Computed values

[rev-vdW-DF2 on r2SCAN+rVV10 geometries] one Re atom on substrate-free graphene with a V_6 hole (one C6 ring removed) and one H attached to each of its 6 rim atoms (remark: the same calculation in r2SCAN+rVV10 missed its lab check): transition-state energy for passing through the sheet, relative to an adatom on the pristine sheet = -0.18 eV
[rev-vdW-DF2 on r2SCAN+rVV10 geometries] one Re atom on free-standing single-layer h-BN from which one hexagonal ring of six atoms is removed (remark: the same calculation in r2SCAN+rVV10 missed its lab check): lowest-energy-site energy with respect to an adatom on the pristine monolayer = -6.16 eV